{"formula": "AgPd2AuSn2", "sg": "P3m1, trigonal", "xc": "MACE-MPA-0 (machine-learned potential)", "formation energy [eV atom⁻¹]": -0.3}
{"formula": "gallium(III) antimonide", "xc": "PET-OMat-S (machine-learned potential)", "V/N [Å³ per atom]": 30}
{"formula": "Mg4SnSiO8", "sg": "F-43m, cubic", "case": "+1.5% (001) biaxial strain", "xc": "PBE0@PBE", "calculated bandgap energy [eV]": 5.4}
{"formula": "ScAlN2", "sg": "P4/mmm, tetragonal", "case": "uniaxial strain ε = +1% along [100]", "xc": "PET-OMat-S (machine-learned potential)", "total energy per atom referenced to zero strain [meV per atom]": 1.225, "uniaxial stress (+ tensile, − compressive) [GPa]": 3.913}